DFT results

r2SCAN on r2SCAN+rVV10 geometries predicts that 2H-MoTe2 (P63/mmc) with V on 12.5% of the Mo sites (1.6×10²¹ cm⁻³) (bulk layered crystal, periodic array of neutral dopants, at the undoped r2SCAN+rVV10 lattice, no spin-orbit coupling) (remark: not checked against measurements) has a magnetic moment per dopant of 0.91 μB, a magnetic moment on V of 0.85 μB and a magnetic moment on V's neighbors of -0.23 μB.
TASK on r2SCAN+rVV10 geometries predicts that γ-InSe in space group R3m with N on 3.12% of its Se sites, N(N) = 5.3×10²⁰ cm⁻³ (layered bulk crystal, neutral dopants repeated periodically, site touching 3 In in the upper half of its layer along z, lattice constants of the undoped crystal (r2SCAN+rVV10), site symmetry 3m, SOC excluded) (remark: not checked against measurements; another form is close in energy, and other methods may prefer it; its carriers are neither clearly free nor bound) has a magnetic moment per dopant of 0.94 μB, a magnetic moment on N of 0.41 μB and a magnetic moment on N's neighbors of -0.01 μB.
TASK on r2SCAN geometries predicts that α-Ga$_{2}$O$_{3}$ (R-3c) with W/(W+Ga) = 3.12% (1.3×10²¹ cm⁻³) (periodic array of neutral dopants, undoped r2SCAN lattice, site symmetry 3, no SOC) (remark: not checked against measurements) has a magnetic moment per dopant of 3 μB, a magnetic moment on W of 2.39 μB and a magnetic moment on W's neighbors of 0.01 μB.